r2SCAN+rVV10 predicts that BiZn$_2$CaSb (space group #156) has a mean Bader basin volume V$_{Bader}$ of Ca of 15.2 Å^3, a mean Bader basin volume V$_{Bader}$ of Zn of 18.0 Å^3, a mean Bader basin volume V$_{Bader}$ of Bi of 40.0 Å^3 and a mean Bader basin volume V$_{Bader}$ of Sb of 38.7 Å^3.
r²SCAN gives In$_2$Au$_2$Ni$_3$ (space group #166) a mean Bader basin volume V$_{Bader}$ of Ni of 12.4 Å^3, a mean Bader basin volume V$_{Bader}$ of Au of 20.4 Å^3 and a mean Bader basin volume V$_{Bader}$ of In of 16.0 Å^3.
r²SCAN gives Ga$_2$NiLa$_2$ (space group #12) a mean Bader basin volume V$_{Bader}$ of La of 24.8 Å^3, a mean Bader basin volume V$_{Bader}$ of Ni of 19.6 Å^3 and a mean Bader basin volume V$_{Bader}$ of Ga of 25.4 Å^3.
r²SCAN predicts that InAu$_3$Mg (space group #8) has a mean Bader basin volume V$_{Bader}$ of Mg of 5.7 Å^3, a mean Bader basin volume V$_{Bader}$ of Au of 22.8 Å^3 and a mean Bader basin volume V$_{Bader}$ of In of 17.8 Å^3.
r2SCAN+rVV10 predicts that C$_{14}$H$_{24}$O$_2$ (space group #4) has a mean Bader basin volume V$_{Bader}$ of C of 7.7 Å^3, a mean Bader basin volume V$_{Bader}$ of H of 6.3 Å^3 and a mean Bader basin volume V$_{Bader}$ of O of 16.5 Å^3.
r2SCAN+U predicts that Mn$_3$Cu$_2$O$_8$ (space group #12) has a mean Bader basin volume V$_{Bader}$ of Cu of 9.6 Å^3, a mean Bader basin volume V$_{Bader}$ of Mn of 6.7 Å^3 and a mean Bader basin volume V$_{Bader}$ of O of 11.5 Å^3.
r²SCAN predicts that AgYSi$_2$ (space group #63) has a mean Bader basin volume V$_{Bader}$ of Y of 16.0 Å^3, a mean Bader basin volume V$_{Bader}$ of Ag of 18.8 Å^3 and a mean Bader basin volume V$_{Bader}$ of Si of 20.0 Å^3.
r²SCAN predicts that BaBi2F11 (space group Ibam) has a mean Bader basin volume V$_{Bader}$ of Ba of 24.3 Å^3, a mean Bader basin volume V$_{Bader}$ of Bi of 12.7 Å^3 and a mean Bader basin volume V$_{Bader}$ of F of 16.1 Å^3.
r2SCAN+rVV10 predicts that CdK$_2$Br$_3$Cl (space group #71) has a mean Bader basin volume V$_{Bader}$ of K of 23.7 Å^3, a mean Bader basin volume V$_{Bader}$ of Cd of 15.7 Å^3, a mean Bader basin volume V$_{Bader}$ of Br of 43.0 Å^3 and a mean Bader basin volume V$_{Bader}$ of Cl of 30.7 Å^3.
r²SCAN predicts that AlCu$_2$Ba$_2$F$_{12}$ (space group #2) has a mean Bader basin volume V$_{Bader}$ of Ba of 23.2 Å^3, a mean Bader basin volume V$_{Bader}$ of Cu of 7.6 Å^3, a mean Bader basin volume V$_{Bader}$ of Al of 3.0 Å^3 and a mean Bader basin volume V$_{Bader}$ of F of 12.9 Å^3.
r2SCAN+rVV10 predicts that CdBiO$_2$Cl (space group #11) has a mean Bader basin volume V$_{Bader}$ of Bi of 21.6 Å^3, a mean Bader basin volume V$_{Bader}$ of Cd of 15.5 Å^3, a mean Bader basin volume V$_{Bader}$ of O of 13.6 Å^3 and a mean Bader basin volume V$_{Bader}$ of Cl of 28.4 Å^3.
r²SCAN gives Li$_3$SbO$_4$ (space group #13) a mean Bader basin volume V$_{Bader}$ of Li of 3.0 Å^3, a mean Bader basin volume V$_{Bader}$ of Sb of 8.9 Å^3 and a mean Bader basin volume V$_{Bader}$ of O of 14.4 Å^3.
r²SCAN predicts that NbRuPd (space group C2/m) has a mean Bader basin volume V$_{Bader}$ of Nb of 12.9 Å^3, a mean Bader basin volume V$_{Bader}$ of Ru of 17.2 Å^3 and a mean Bader basin volume V$_{Bader}$ of Pd of 16.1 Å^3.
r2SCAN+rVV10 gives Ag$_3$SrSb$_2$ (space group #12) a mean Bader basin volume V$_{Bader}$ of Sr of 20.5 Å^3, a mean Bader basin volume V$_{Bader}$ of Ag of 20.5 Å^3 and a mean Bader basin volume V$_{Bader}$ of Sb of 32.0 Å^3.
r²SCAN gives Mg4Rh7P6 (space group Im-3m) a mean Bader basin volume V$_{Bader}$ of Mg of 5.4 Å^3, a mean Bader basin volume V$_{Bader}$ of Rh of 16.9 Å^3 and a mean Bader basin volume V$_{Bader}$ of P of 17.0 Å^3.
r²SCAN gives Fe4Ir5Zn (space group P4/mmm) a mean Bader basin volume V$_{Bader}$ of Fe of 9.1 Å^3, a mean Bader basin volume V$_{Bader}$ of Ir of 17.6 Å^3 and a mean Bader basin volume V$_{Bader}$ of Zn of 9.5 Å^3.
r²SCAN gives Sr2(PO4)I (space group P21/c) a mean Bader basin volume V$_{Bader}$ of Sr of 18.4 Å^3, a mean Bader basin volume V$_{Bader}$ of P of 2.8 Å^3, a mean Bader basin volume V$_{Bader}$ of O of 15.9 Å^3 and a mean Bader basin volume V$_{Bader}$ of I of 56.7 Å^3.
r2SCAN+rVV10 predicts that BiSnIn$_2$ (space group #59) has a mean Bader basin volume V$_{Bader}$ of In of 25.1 Å^3, a mean Bader basin volume V$_{Bader}$ of Sn of 29.2 Å^3 and a mean Bader basin volume V$_{Bader}$ of Bi of 32.2 Å^3.
r²SCAN gives La3Co4Sn13 (space group Pm-3n) a mean Bader basin volume V$_{Bader}$ of La of 22.1 Å^3, a mean Bader basin volume V$_{Bader}$ of Co of 15.4 Å^3 and a mean Bader basin volume V$_{Bader}$ of Sn of 24.6 Å^3.
r²SCAN predicts that Y3Mg3RhIr2 (space group P-62m) has a mean Bader basin volume V$_{Bader}$ of Y of 16.0 Å^3, a mean Bader basin volume V$_{Bader}$ of Mg of 6.9 Å^3, a mean Bader basin volume V$_{Bader}$ of Rh of 40.5 Å^3 and a mean Bader basin volume V$_{Bader}$ of Ir of 37.6 Å^3.
r²SCAN gives Ni$_2$PrSi$_2$ (space group #139) a mean Bader basin volume V$_{Bader}$ of Pr of 18.6 Å^3, a mean Bader basin volume V$_{Bader}$ of Ni of 14.0 Å^3 and a mean Bader basin volume V$_{Bader}$ of Si of 16.3 Å^3.
r2SCAN+rVV10 gives SrCl$_2$·6H$_2$O (space group #150) a mean Bader basin volume V$_{Bader}$ of Sr of 16.2 Å^3, a mean Bader basin volume V$_{Bader}$ of O of 18.0 Å^3, a mean Bader basin volume V$_{Bader}$ of H of 2.2 Å^3 and a mean Bader basin volume V$_{Bader}$ of Cl of 32.1 Å^3.
r²SCAN predicts that AlF$_3$ (space group #129) has a mean Bader basin volume V$_{Bader}$ of Al of 3.0 Å^3 and a mean Bader basin volume V$_{Bader}$ of F of 14.0 Å^3.
r²SCAN predicts that Ba5Pd2Bi (space group I4/mcm) has a mean Bader basin volume V$_{Bader}$ of Ba of 33.8 Å^3, a mean Bader basin volume V$_{Bader}$ of Pd of 38.0 Å^3 and a mean Bader basin volume V$_{Bader}$ of Bi of 59.4 Å^3.